Relaxed structures from a DFT study of Ge on Ga's site at the threading edge (a-type) dislocation in GaN (P63mc)

They can include metastable forms and reference structures, such as a clean host or a free molecule. Learned potentials proposed many of the starting structures, and made any amorphous part.

The defect in the dipole's cell (Ga339GeN340, charge -1), relaxed in r2SCAN:
680
Lattice="27.1075 0 -0.0001 1.6682 27.6389 -0.0003 0 0 10.3674" pbc="T T T"
Ga 19.438 0.171 0.004
Ga 22.789 0.174 0.001
Ga 16.046 0.342 0.007
Ga 26.207 0.356 0.002
Ga 2.514 0.548 0.003
Ga 12.655 0.538 0.004
Ga 5.911 0.706 0.003
Ga 9.271 0.705 0.003
Ga 17.816 2.943 0.001
Ga 21.125 2.887 0.001
Ga 24.443 2.938 0
Ga 0.713 3.094 0.001
Ga 14.459 3.103 0.002
Ga 4.135 3.295 0.001
Ga 11.055 3.312 0.001
Ga 7.599 3.472 0.003
Ga 22.763 5.627 -0.001
Ga 18.037 8.443 0
Ga 21.158 8.384 0
Ga 24.289 8.409 0.001
Ga 27.399 8.521 0.001
Ga 14.953 8.579 0
Ga 3.327 8.729 0.001
Ga 19.64 11.195 -0.001
Ga 22.706 11.164 0
Ga 25.765 11.25 0.001
Ga 1.665 11.451 -0.001
Ga 24.223 13.968 0.003
Ga 25.673 16.889 0
Ga 4.566 17.339 0.001
Ga 7.643 17.409 0
Ga 10.723 17.376 0
Ga 26.994 19.876 -0.001
Ga 15.407 19.978 -0.001
Ga 2.952 20.054 0
Ga 12.324 20.111 0.001
Ga 6.069 20.154 0.001
Ga 9.202 20.173 0.001
Ga 17.303 22.634 -0.001
Ga 14.072 22.803 -0.001
Ga 7.614 22.915 0
Ga 10.843 22.899 0
Ga 22.77 25.012 0.014
Ga 19.281 25.234 0.022
Ga 26.273 25.252 0.001
Ga 15.901 25.413 0.003
Ga 2.578 25.454 0.001
Ga 5.934 25.597 0.001
Ga 9.248 25.642 0.002
Ga 12.557 25.577 0.001
Ga 21.267 19.26 0.073
Ga 20.382 22.552 0.099
N 21.159 8.389 1.95
N 24.291 8.415 1.95
N 18.036 8.452 1.949
N 27.402 8.533 1.949
N 14.946 8.594 1.948
N 3.333 8.749 1.94
N 11.931 8.809 1.938
N 6.159 9.157 1.893
N 9.116 9.196 1.888
N 19.646 11.209 1.94
N 22.705 11.178 1.94
N 16.614 11.348 1.941
N 25.756 11.267 1.942
N 1.653 11.471 1.94
N 13.623 11.553 1.939
N 4.585 11.783 1.926
N 10.69 11.831 1.923
N 7.633 11.928 1.919
N 21.187 13.96 1.928
N 24.212 13.993 1.934
N 18.181 14.097 1.932
N 27.201 14.195 1.936
N 15.201 14.312 1.937
N 3.058 14.469 1.936
N 12.225 14.531 1.935
N 6.097 14.632 1.934
N 9.179 14.65 1.933
N 22.705 16.7 1.903
N 19.722 16.82 1.918
N 25.665 16.897 1.929
N 16.766 17.069 1.93
N 1.52 17.182 1.939
N 13.771 17.264 1.938
N 4.558 17.352 1.94
N 7.64 17.418 1.941
N 10.725 17.388 1.94
N 21.288 19.519 1.855
N 24.097 19.548 1.867
N 18.398 19.81 1.919
N 27.012 19.888 1.938
N 15.388 19.992 1.937
N 2.96 20.062 1.942
N 12.314 20.118 1.944
N 6.069 20.157 1.946
N 9.198 20.176 1.946
N 20.47 22.451 1.922
N 25 22.493 1.917
N 17.278 22.629 1.941
N 28.256 22.7 1.943
N 19.443 0.146 1.973
N 22.792 0.148 1.971
N 16.044 0.317 1.971
N 26.211 0.325 1.965
N 2.514 0.517 1.965
N 12.65 0.514 1.968
N 5.909 0.687 1.971
N 9.265 0.689 1.972
N 17.818 2.924 1.967
N 21.127 2.872 1.965
N 24.443 2.915 1.965
N 0.715 3.065 1.965
N 14.456 3.08 1.967
N 4.134 3.263 1.97
N 11.051 3.283 1.971
N 7.596 3.465 1.984
N 19.517 5.631 1.96
N 22.765 5.62 1.959
N 16.256 5.72 1.962
N 26.037 5.689 1.961
N 2.258 5.847 1.965
N 12.943 5.888 1.966
N 5.678 6.119 1.976
N 9.529 6.164 1.976
N 4.384 22.838 1.951
N 14.052 22.798 1.951
N 7.612 22.907 1.954
N 10.833 22.893 1.954
N 22.793 24.971 1.986
N 19.279 25.201 1.981
N 26.29 25.223 1.965
N 2.586 25.427 1.96
N 15.887 25.395 1.963
N 5.934 25.577 1.962
N 9.243 25.627 1.963
N 12.547 25.562 1.963
Ga 19.462 1.997 2.596
Ga 22.785 2.001 2.594
Ga 16.103 2.148 2.598
Ga 26.162 2.158 2.595
Ga 12.715 2.349 2.599
Ga 2.463 2.351 2.598
Ga 5.895 2.54 2.601
Ga 9.297 2.543 2.601
Ga 21.136 4.714 2.594
Ga 17.866 4.766 2.594
Ga 24.412 4.757 2.594
Ga 0.629 4.896 2.595
Ga 14.559 4.913 2.595
Ga 4.023 5.093 2.601
Ga 11.176 5.117 2.6
Ga 7.591 5.324 2.638
Ga 19.577 7.472 2.594
Ga 22.732 7.46 2.595
Ga 25.886 7.526 2.595
Ga 16.441 7.559 2.595
Ga 1.901 7.667 2.597
Ga 13.346 7.709 2.596
Ga 4.931 7.878 2.597
Ga 10.343 7.918 2.595
Ga 21.166 10.225 2.593
Ga 18.089 10.292 2.593
Ga 24.255 10.25 2.594
Ga 15.052 10.438 2.592
Ga 27.321 10.37 2.595
Ga 3.225 10.586 2.592
Ga 12.059 10.648 2.589
Ga 6.144 10.949 2.591
Ga 9.142 10.98 2.589
Ga 19.647 13.04 2.588
Ga 22.704 13.004 2.589
Ga 25.759 13.095 2.593
Ga 16.631 13.19 2.589
Ga 1.655 13.307 2.59
Ga 13.648 13.398 2.588
Ga 4.619 13.595 2.592
Ga 10.676 13.64 2.591
Ga 7.644 13.725 2.592
Ga 21.177 15.78 2.578
Ga 24.226 15.809 2.59
Ga 18.181 15.936 2.586
Ga 27.223 16.024 2.589
Ga 15.215 16.159 2.586
Ga 3.084 16.296 2.592
Ga 6.116 16.449 2.593
Ga 12.22 16.359 2.591
Ga 9.178 16.468 2.592
Ga 22.658 18.508 2.581
Ga 19.787 18.675 2.587
Ga 25.641 18.71 2.584
Ga 16.848 18.918 2.584
Ga 1.484 19.017 2.591
Ga 13.824 19.101 2.59
Ga 4.539 19.18 2.592
Ga 7.64 19.245 2.592
Ga 10.746 19.217 2.592
Ga 18.868 21.61 2.591
Ga 26.728 21.707 2.585
Ga 15.629 21.819 2.585
Ga 2.807 21.888 2.586
Ga 12.423 21.95 2.588
Ga 6.017 21.988 2.589
Ga 9.222 22.008 2.59
Ga 20.946 24.136 2.631
Ga 24.613 24.288 2.595
Ga 17.531 24.438 2.589
Ga 28.048 24.517 2.588
Ga 14.182 24.627 2.589
Ga 4.295 24.668 2.589
Ga 7.601 24.742 2.591
Ga 10.883 24.728 2.591
Ga 22.773 26.856 2.596
Ga 19.37 27.014 2.607
Ga 26.207 27.056 2.592
Ga 15.974 27.221 2.596
Ga 2.518 27.256 2.593
Ga 5.911 27.416 2.594
Ga 12.595 27.402 2.594
Ga 9.257 27.471 2.594
Ga 7.649 8.443 2.718
Ga 23.812 21.223 2.678
N 19.581 7.47 4.542
N 22.732 7.461 4.542
N 25.88 7.527 4.54
N 16.45 7.553 4.54
N 1.884 7.662 4.536
N 13.368 7.695 4.535
N 4.9 7.856 4.526
N 10.381 7.89 4.522
N 7.654 8.154 4.512
N 21.167 10.215 4.535
N 24.259 10.241 4.536
N 18.086 10.276 4.535
N 15.047 10.417 4.534
N 27.327 10.357 4.535
N 3.236 10.567 4.531
N 12.052 10.626 4.529
N 6.161 10.905 4.508
N 9.13 10.939 4.505
N 19.642 13.02 4.526
N 22.71 12.989 4.527
N 25.768 13.083 4.531
N 16.619 13.164 4.529
N 1.674 13.286 4.531
N 13.631 13.371 4.53
N 4.637 13.57 4.524
N 10.661 13.615 4.523
N 7.646 13.702 4.519
N 21.179 15.753 4.511
N 24.224 15.804 4.524
N 18.173 15.905 4.52
N 27.237 16.002 4.527
N 15.198 16.127 4.529
N 3.099 16.274 4.53
N 12.205 16.336 4.53
N 6.122 16.432 4.53
N 9.173 16.451 4.53
N 22.646 18.512 4.488
N 19.774 18.625 4.501
N 25.645 18.693 4.517
N 16.823 18.879 4.523
N 1.488 18.998 4.533
N 13.809 19.08 4.534
N 4.542 19.168 4.536
N 7.639 19.236 4.537
N 10.738 19.205 4.537
N 23.731 21.301 4.5
N 18.741 21.603 4.525
N 26.742 21.711 4.542
N 15.594 21.817 4.544
N 2.815 21.89 4.543
N 6.018 21.99 4.545
N 9.217 22.01 4.546
N 12.41 21.95 4.545
N 19.461 2.02 4.561
N 22.79 2.027 4.559
N 16.107 2.169 4.561
N 26.166 2.194 4.556
N 2.465 2.387 4.56
N 12.713 2.382 4.562
N 5.896 2.565 4.57
N 9.294 2.568 4.571
N 21.138 4.728 4.553
N 17.869 4.781 4.553
N 24.413 4.776 4.552
N 0.625 4.922 4.553
N 14.567 4.93 4.555
N 4.019 5.122 4.562
N 11.18 5.143 4.563
N 7.592 5.335 4.596
N 20.998 24.14 4.585
N 24.631 24.321 4.562
N 17.526 24.476 4.556
N 28.052 24.543 4.553
N 14.176 24.65 4.554
N 4.297 24.689 4.553
N 10.879 24.744 4.553
N 7.6 24.758 4.553
N 22.781 26.884 4.57
N 19.382 27.021 4.571
N 26.215 27.097 4.557
N 2.522 27.293 4.556
N 15.97 27.258 4.559
N 5.913 27.444 4.559
N 12.59 27.43 4.56
N 9.255 27.494 4.56
Ga 22.672 16.744 5.146
Ga 24.058 19.572 5.143
Ga 19.436 0.155 5.186
Ga 22.786 0.167 5.184
Ga 16.058 0.318 5.188
Ga 26.208 0.359 5.185
Ga 12.657 0.538 5.187
Ga 2.515 0.551 5.186
Ga 5.911 0.707 5.187
Ga 9.271 0.706 5.187
Ga 17.817 2.938 5.185
Ga 21.124 2.883 5.184
Ga 24.442 2.936 5.183
Ga 0.713 3.095 5.184
Ga 14.464 3.096 5.185
Ga 4.135 3.296 5.185
Ga 11.056 3.311 5.185
Ga 7.599 3.473 5.186
Ga 19.518 5.636 5.182
Ga 22.763 5.627 5.182
Ga 16.263 5.725 5.18
Ga 26.032 5.7 5.181
Ga 2.251 5.86 5.178
Ga 12.954 5.894 5.176
Ga 5.682 6.142 5.173
Ga 9.531 6.192 5.172
Ga 18.038 8.444 5.183
Ga 21.158 8.385 5.183
Ga 24.289 8.41 5.184
Ga 27.398 8.523 5.185
Ga 14.954 8.579 5.183
Ga 3.327 8.73 5.185
Ga 11.944 8.786 5.182
Ga 6.195 9.101 5.164
Ga 9.091 9.141 5.16
Ga 19.641 11.199 5.182
Ga 22.705 11.169 5.183
Ga 16.608 11.333 5.181
Ga 25.761 11.256 5.184
Ga 1.664 11.451 5.183
Ga 13.617 11.532 5.18
Ga 4.608 11.756 5.179
Ga 10.675 11.803 5.177
Ga 7.638 11.904 5.176
Ga 21.181 13.955 5.174
Ga 24.21 13.992 5.177
Ga 18.173 14.089 5.176
Ga 27.216 14.177 5.182
Ga 15.191 14.292 5.178
Ga 3.078 14.447 5.182
Ga 12.214 14.511 5.181
Ga 6.108 14.616 5.182
Ga 9.177 14.635 5.181
Ga 19.728 16.844 5.16
Ga 25.669 16.886 5.175
Ga 16.765 17.052 5.173
Ga 1.53 17.163 5.181
Ga 13.769 17.247 5.18
Ga 4.566 17.338 5.184
Ga 7.643 17.409 5.184
Ga 10.723 17.376 5.184
Ga 18.417 19.797 5.152
Ga 21.265 19.77 5.157
Ga 26.999 19.879 5.17
Ga 15.401 19.983 5.178
Ga 2.957 20.055 5.183
Ga 12.32 20.112 5.184
Ga 6.07 20.154 5.185
Ga 9.201 20.173 5.185
Ga 20.649 22.143 5.233
Ga 24.992 22.494 5.164
Ga 17.291 22.634 5.183
Ga 28.258 22.711 5.179
Ga 4.385 22.85 5.183
Ga 14.057 22.805 5.183
Ga 7.615 22.916 5.185
Ga 10.837 22.9 5.184
Ga 22.756 24.977 5.189
Ga 19.327 25.134 5.194
Ga 26.281 25.259 5.184
Ga 15.905 25.412 5.185
Ga 2.583 25.458 5.184
Ga 5.936 25.599 5.185
Ga 9.247 25.644 5.185
Ga 12.556 25.579 5.185
N 26.209 0.322 7.149
N 2.513 0.516 7.149
N 21.127 2.872 7.148
N 24.444 2.915 7.148
N 0.715 3.064 7.149
N 19.518 5.631 7.143
N 22.765 5.62 7.143
N 16.257 5.72 7.145
N 26.037 5.689 7.145
N 2.258 5.847 7.149
N 12.943 5.889 7.149
N 21.159 8.389 7.133
N 24.291 8.415 7.133
N 18.036 8.453 7.133
N 27.402 8.534 7.132
N 14.946 8.594 7.131
N 3.332 8.75 7.124
N 11.931 8.809 7.121
N 6.158 9.157 7.077
N 9.116 9.197 7.071
N 19.648 11.211 7.123
N 22.706 11.178 7.124
N 16.614 11.347 7.124
N 25.755 11.268 7.124
N 1.653 11.471 7.124
N 13.623 11.554 7.123
N 4.585 11.784 7.11
N 10.69 11.831 7.107
N 7.633 11.928 7.103
N 21.193 13.964 7.11
N 24.209 13.997 7.112
N 18.18 14.092 7.115
N 27.2 14.196 7.121
N 15.202 14.313 7.121
N 3.057 14.47 7.12
N 12.225 14.532 7.118
N 6.097 14.632 7.117
N 9.179 14.65 7.117
N 22.715 16.724 7.104
N 19.72 16.802 7.094
N 25.666 16.898 7.111
N 16.768 17.073 7.117
N 1.519 17.184 7.122
N 13.771 17.265 7.121
N 4.557 17.352 7.124
N 7.639 17.419 7.124
N 10.725 17.388 7.124
N 21.317 19.458 7.099
N 24.062 19.515 7.103
N 18.412 19.817 7.098
N 26.997 19.887 7.114
N 15.392 19.993 7.12
N 2.955 20.062 7.126
N 12.315 20.119 7.128
N 6.067 20.157 7.13
N 9.198 20.176 7.13
N 20.535 22.433 7.137
N 24.967 22.468 7.126
N 17.289 22.627 7.142
N 28.244 22.694 7.135
N 4.38 22.837 7.137
N 14.054 22.798 7.138
N 7.611 22.906 7.139
N 10.833 22.893 7.139
N 26.284 25.215 7.149
N 2.583 25.425 7.144
N 15.888 25.394 7.147
N 5.933 25.576 7.146
N 9.243 25.627 7.147
N 12.548 25.562 7.147
N 19.443 0.147 7.157
N 22.792 0.148 7.154
N 16.043 0.318 7.153
N 12.65 0.514 7.152
N 5.909 0.686 7.155
N 9.265 0.688 7.156
N 17.818 2.925 7.15
N 14.456 3.08 7.15
N 4.134 3.262 7.153
N 11.051 3.283 7.155
N 7.596 3.464 7.168
N 5.678 6.119 7.16
N 9.529 6.164 7.16
N 22.788 24.976 7.167
N 19.277 25.199 7.155
Ge 22.643 18.487 7.705
Ga 19.774 18.647 7.713
Ga 18.917 21.626 7.721
Ga 19.463 1.998 7.778
Ga 22.785 2.001 7.776
Ga 16.103 2.15 7.779
Ga 26.161 2.157 7.778
Ga 2.462 2.35 7.781
Ga 12.715 2.349 7.782
Ga 5.895 2.539 7.785
Ga 9.297 2.543 7.785
Ga 21.136 4.714 7.777
Ga 17.866 4.767 7.777
Ga 24.413 4.757 7.777
Ga 0.629 4.895 7.779
Ga 14.559 4.914 7.778
Ga 4.023 5.093 7.784
Ga 11.176 5.117 7.783
Ga 7.59 5.323 7.822
Ga 19.577 7.472 7.778
Ga 22.732 7.46 7.778
Ga 25.886 7.526 7.779
Ga 16.441 7.56 7.778
Ga 1.9 7.667 7.78
Ga 13.346 7.709 7.779
Ga 4.93 7.878 7.781
Ga 10.343 7.919 7.778
Ga 21.166 10.225 7.776
Ga 24.255 10.25 7.777
Ga 18.09 10.292 7.776
Ga 15.052 10.437 7.776
Ga 27.32 10.37 7.778
Ga 3.225 10.586 7.776
Ga 12.059 10.648 7.773
Ga 6.144 10.949 7.774
Ga 9.142 10.98 7.772
Ga 19.648 13.041 7.768
Ga 22.706 13.002 7.773
Ga 25.758 13.094 7.773
Ga 16.63 13.188 7.77
Ga 1.655 13.308 7.774
Ga 13.648 13.399 7.771
Ga 4.619 13.595 7.776
Ga 10.676 13.64 7.775
Ga 7.644 13.725 7.775
Ga 21.166 15.772 7.76
Ga 24.245 15.798 7.77
Ga 18.176 15.928 7.757
Ga 27.227 16.024 7.773
Ga 15.215 16.162 7.768
Ga 3.084 16.297 7.775
Ga 6.115 16.449 7.776
Ga 12.22 16.359 7.774
Ga 9.178 16.468 7.776
Ga 25.654 18.704 7.777
Ga 16.857 18.927 7.759
Ga 1.478 19.019 7.771
Ga 13.827 19.102 7.771
Ga 4.536 19.18 7.775
Ga 7.64 19.246 7.776
Ga 10.747 19.217 7.775
Ga 23.682 21.252 7.849
Ga 26.705 21.7 7.772
Ga 15.637 21.819 7.76
Ga 2.8 21.887 7.772
Ga 12.425 21.95 7.772
Ga 6.015 21.987 7.774
Ga 9.222 22.008 7.774
Ga 20.931 24.144 7.754
Ga 24.599 24.286 7.772
Ga 17.537 24.441 7.762
Ga 28.043 24.514 7.772
Ga 14.184 24.627 7.771
Ga 4.294 24.667 7.773
Ga 7.6 24.741 7.775
Ga 10.884 24.728 7.774
Ga 22.773 26.857 7.774
Ga 19.368 27.016 7.77
Ga 26.204 27.052 7.775
Ga 15.975 27.222 7.777
Ga 2.517 27.254 7.777
Ga 5.911 27.416 7.777
Ga 12.596 27.402 7.778
Ga 9.257 27.471 7.778
Ga 7.649 8.443 7.902
N 22.718 18.416 9.579
N 19.733 18.583 9.649
N 19.462 2.029 9.744
N 22.791 2.031 9.742
N 16.102 2.183 9.742
N 26.165 2.192 9.739
N 2.464 2.385 9.744
N 12.712 2.382 9.746
N 21.139 4.731 9.736
N 17.869 4.785 9.737
N 24.414 4.777 9.736
N 0.625 4.921 9.737
N 14.564 4.934 9.738
N 4.019 5.121 9.746
N 11.18 5.143 9.747
N 19.581 7.471 9.726
N 22.732 7.461 9.726
N 25.881 7.526 9.724
N 16.45 7.554 9.724
N 1.885 7.66 9.719
N 13.367 7.696 9.718
N 4.9 7.856 9.709
N 10.381 7.891 9.706
N 7.654 8.153 9.696
N 21.167 10.213 9.718
N 24.261 10.239 9.719
N 18.085 10.275 9.718
N 15.045 10.416 9.717
N 27.33 10.354 9.718
N 3.237 10.567 9.714
N 12.052 10.627 9.712
N 6.161 10.905 9.692
N 9.13 10.939 9.688
N 19.639 13.015 9.707
N 22.713 12.984 9.71
N 25.777 13.073 9.711
N 16.614 13.161 9.711
N 1.675 13.287 9.714
N 13.63 13.372 9.714
N 4.638 13.57 9.707
N 10.661 13.615 9.706
N 7.646 13.703 9.703
N 21.177 15.74 9.69
N 24.256 15.773 9.697
N 18.157 15.893 9.697
N 27.239 16.007 9.711
N 15.198 16.131 9.711
N 3.099 16.276 9.714
N 12.206 16.337 9.714
N 6.122 16.433 9.713
N 9.173 16.452 9.713
N 25.633 18.701 9.7
N 16.843 18.892 9.705
N 1.48 19 9.715
N 13.817 19.082 9.717
N 4.539 19.169 9.72
N 7.638 19.237 9.721
N 10.741 19.205 9.721
N 23.54 21.311 9.698
N 18.861 21.594 9.706
N 26.683 21.701 9.726
N 15.63 21.812 9.724
N 2.796 21.889 9.729
N 12.423 21.949 9.729
N 6.012 21.991 9.729
N 9.22 22.01 9.73
N 20.969 24.25 9.74
N 24.609 24.318 9.741
N 17.534 24.475 9.738
N 28.041 24.537 9.736
N 14.18 24.646 9.737
N 4.293 24.687 9.736
N 10.881 24.743 9.737
N 7.599 24.757 9.737
N 19.371 27.066 9.743
N 26.211 27.092 9.741
N 2.52 27.289 9.74
N 15.971 27.258 9.743
N 5.912 27.442 9.743
N 12.591 27.428 9.744
N 9.255 27.492 9.744
N 5.896 2.564 9.754
N 9.294 2.567 9.754
N 7.592 5.335 9.779
N 22.78 26.898 9.752
Ga 6.195 9.101 10.348
Ga 9.091 9.141 10.344
Ga 24.054 19.596 10.326
Ga 24.914 22.478 10.334
Ga 19.518 5.637 10.366
Ga 16.261 5.727 10.364
Ga 26.032 5.7 10.365
Ga 2.252 5.859 10.361
Ga 12.952 5.896 10.36
Ga 5.682 6.142 10.357
Ga 9.53 6.192 10.356
Ga 11.943 8.787 10.366
Ga 16.606 11.33 10.366
Ga 13.617 11.533 10.364
Ga 4.609 11.756 10.362
Ga 10.675 11.804 10.361
Ga 7.638 11.904 10.36
Ga 21.179 13.937 10.365
Ga 18.166 14.075 10.363
Ga 27.217 14.177 10.366
Ga 15.19 14.293 10.362
Ga 3.079 14.448 10.366
Ga 12.213 14.511 10.365
Ga 6.109 14.616 10.365
Ga 9.176 14.636 10.365
Ga 22.709 16.644 10.359
Ga 19.701 16.777 10.363
Ga 16.761 17.054 10.358
Ga 1.532 17.164 10.366
Ga 13.767 17.247 10.366
Ga 18.427 19.789 10.366
Ga 28.227 22.704 10.358
Ga 4.376 22.848 10.366
